{"compound": "Ti4Nb3In", "space_group": "P4/mmm", "method": "DFT-r2SCAN", "largest spin moment within a sphere [μB]": 0.74}
{"compound": "YZrCo₂Zn", "space_group": "Imm2, no. 44", "method": "DFT-r2SCAN", "largest spin moment within a sphere [μB]": 1.00}
{"compound": "V₅WRu₆", "space_group": "P2/m, no. 10", "method": "DFT-r2SCAN", "largest spin moment within a sphere [μB]": 1.01}
{"compound": "V₆CrFe", "space_group": "C2/m, no. 12", "method": "DFT-r2SCAN", "largest spin moment within a sphere [μB]": 2.01}